At the r2SCAN meta-GGA level, cubic antiperovskite Sr3SnO ((001) in-plane biaxial strain of -1.2%) shows a D_calc of 4.930 g/cm3, an average nearest-neighbor distance of 2.763 Å, a shortest Sn–X distance (X in the first shell) of 3.596 Å, a maximum distance from Sn to its first-shell neighbors of 3.629 Å and a perpendicular strain ε⊥ along the (001) normal of 0.630 %. Experiment gives unstrained Sr3SnO (perovskite type, Pm-3m) a density of 4.78 g/cm³.

According to r2SCAN meta-GGA, Rb2ScCl5 in P4/mmm has a D_calc of 2.491 g/cm3, an average nearest-neighbor distance of 2.745 Å, a lattice parameter a of 7.264 Å, a cell parameter along the c axis of 4.966 Å and a mean bond length between the Rb site and its 10 nearest neighbours of 3.585 Å.

According to r2SCAN meta-GGA, tetragonal ZrTiCo6Al4 in I4/mmm, #139 has a D_calc of 6.618 g/cm3, an average nearest-neighbor distance of 2.514 Å, a lattice parameter a of 4.143 Å, a cell parameter along the c axis of 17.56 Å, an average distance from Ti to its 8 nearest neighbors of 2.598 Å and an average distance from Zr to its 8 nearest neighbors of 2.598 Å.

According to r2SCAN meta-GGA, cubic HfPdCu4 in F-43m, #216 has a D_calc of 11.22 g/cm3, an average nearest-neighbor distance of 2.548 Å, a lattice parameter a of 6.833 Å and a mean bond length between the Pd site and its 16 nearest neighbours of 2.863 Å.

At the r2SCAN meta-GGA level, tetragonal MgAu2GeO4 in I-4, #82 shows a D_calc of 8.258 g/cm3, an average nearest-neighbor distance of 1.943 Å, a lattice parameter a of 5.054 Å, a cell parameter along the c axis of 8.737 Å and a mean bond length between the Au site and its 4 nearest neighbours of 2.408 Å.

At the r²SCAN+D3(BJ) level, trigonal ordered PdSe0.75S1.25 in P3m1, #156 shows a D_calc of 6.256 g/cm3, an average nearest-neighbor distance of 2.420 Å, a lattice parameter a of 7.258 Å, a cell parameter along the c axis of 4.788 Å, an average distance from Se to its 3 nearest neighbors of 2.494 Å and an average distance from S to its 3 nearest neighbors of 2.411 Å.

At the r²SCAN+rVV10 level, hexagonal WVTe4 in P-6m2, #187 shows a D_calc of 7.964 g/cm3, an average nearest-neighbor distance of 2.714 Å, a lattice parameter a of 3.570 Å and a mean bond length between the W site and its 6 nearest neighbours of 2.728 Å.

According to r2SCAN meta-GGA, CuAg3In in Cm has a D_calc of 9.811 g/cm3, an average nearest-neighbor distance of 2.804 Å, a lattice parameter a of 9.361 Å, a b of 3.872 Å, a cell parameter along the c axis of 6.614 Å and a conventional-cell β of 134.9 deg.

At the HSE06 hybrid DFT level, hexagonal LiVTe2 in P63/mmc, #194 shows a D_calc of 6.172 g/cm3, an average nearest-neighbor distance of 2.737 Å, a lattice parameter a of 3.650 Å, a cell parameter along the c axis of 14.60 Å and a mean bond length between the V site and its 6 nearest neighbours of 2.684 Å.

At the r2SCAN meta-GGA level, rhombohedral RhScAl2S6 in R-3, #148 shows a D_calc of 3.526 g/cm3, an average nearest-neighbor distance of 2.408 Å, a lattice parameter a of 6.135 Å, a cell parameter along the c axis of 17.09 Å, an average distance from Al to its 6 nearest neighbors of 2.437 Å and an average distance from Sc to its 6 nearest neighbors of 2.540 Å.

At the r2SCAN meta-GGA level, Sr2AuCu in Fm-3m shows a D_calc of 6.691 g/cm3, an average nearest-neighbor distance of 3.275 Å, a lattice parameter a of 7.563 Å and a mean bond length between the Sr site and its 8 nearest neighbours of 3.275 Å.

At the r2SCAN meta-GGA level, rhombohedral Ba2AgGa in R3m, #160 shows a D_calc of 4.457 g/cm3, an average nearest-neighbor distance of 3.093 Å, a lattice parameter a of 4.756 Å, a cell parameter along the c axis of 25.80 Å and a mean bond length between the Ag site and its 3 nearest neighbours of 2.746 Å.

At the DFT (PBEsol) level, monoclinic Pt5Ge in C2/m, #12 shows a D_calc of 19.24 g/cm3, an average nearest-neighbor distance of 2.572 Å, a lattice parameter a of 8.753 Å, a b of 4.099 Å, a cell parameter along the c axis of 5.515 Å and a conventional-cell β of 113.9 deg.

At the r2SCAN meta-GGA level, Pb4Ir2Pt2C3N in Fmmm shows a D_calc of 11.96 g/cm3, an average nearest-neighbor distance of 2.169 Å, a lattice parameter a of 7.567 Å, a b of 7.677 Å and a mean bond length between the Pb site and its 4 nearest neighbours of 2.745 Å.

At the r2SCAN meta-GGA level, monoclinic La6AsP3Se2 in C2, #5 shows a D_calc of 5.654 g/cm3, an average nearest-neighbor distance of 3.005 Å, a lattice parameter a of 7.465 Å, a b of 12.97 Å, a cell parameter along the c axis of 7.461 Å and a conventional-cell β of 109.5 deg.

According to r2SCAN meta-GGA, trigonal RbLiHgF6 in P312, #149 has a D_calc of 4.348 g/cm3, an average nearest-neighbor distance of 2.112 Å, a lattice parameter a of 5.392 Å, a cell parameter along the c axis of 6.174 Å and a mean bond length between the Rb site and its 6 nearest neighbours of 2.801 Å.

According to r2SCAN meta-GGA, In3Zn in Pm-3m has a D_calc of 7.307 g/cm3, an average nearest-neighbor distance of 3.205 Å, a lattice parameter a of 4.533 Å and a mean bond length between the Zn site and its 12 nearest neighbours of 3.205 Å.

At the r2SCAN meta-GGA level, monoclinic Li2CdSiSe2Te2 in C2, #5 shows a D_calc of 4.359 g/cm3, an average nearest-neighbor distance of 2.459 Å, a lattice parameter a of 13.33 Å, a b of 6.003 Å, a cell parameter along the c axis of 5.956 Å and a conventional-cell β of 114.9 deg.

At the r2SCAN meta-GGA level, rhombohedral Pb2Cd2S3Te in R3m, #160 shows a D_calc of 5.633 g/cm3, an average nearest-neighbor distance of 2.707 Å, a lattice parameter a of 4.251 Å, a cell parameter along the c axis of 48.77 Å and a mean bond length between the Pb site and its 4 nearest neighbours of 2.996 Å.

At the r2SCAN meta-GGA level, rhombohedral Li2Zn3Al in R-3m, #166 shows a D_calc of 4.151 g/cm3, an average nearest-neighbor distance of 2.699 Å, a lattice parameter a of 5.101 Å, a cell parameter along the c axis of 12.62 Å and a mean bond length between the Li site and its 16 nearest neighbours of 3.034 Å.

At the r2SCAN meta-GGA level, orthorhombic Hf2V2CN2 in Imm2, #44 shows a D_calc of 10.08 g/cm3, an average nearest-neighbor distance of 2.080 Å, a lattice parameter a of 4.221 Å, a b of 4.464 Å, a cell parameter along the c axis of 8.725 Å and an avg. 1NN shell distance (V site) of 2.131 Å.

According to r2SCAN meta-GGA, Ca2Cu3 in Immm has a D_calc of 4.543 g/cm3, an average nearest-neighbor distance of 2.719 Å, a lattice parameter a of 4.338 Å, a b of 5.063 Å, a cell parameter along the c axis of 9.014 Å and an avg. 1NN shell distance (Cu site) of 2.782 Å.

According to r2SCAN meta-GGA, orthorhombic Ta3Al5 in Fmm2, #42 has a D_calc of 8.482 g/cm3, an average nearest-neighbor distance of 2.780 Å, a lattice parameter a of 6.022 Å, a b of 7.414 Å, a cell parameter along the c axis of 11.89 Å and a mean bond length between the Ta site and its 12 nearest neighbours of 2.875 Å.

According to r²SCAN+D3(BJ), monoclinic AlSeF in C2/m, #12 has a D_calc of 3.603 g/cm3, an average nearest-neighbor distance of 1.947 Å, a b of 3.723 Å, a cell parameter along the c axis of 5.246 Å, a conventional-cell β of 112.5 deg and an avg. 1NN shell distance (Al site) of 1.707 Å.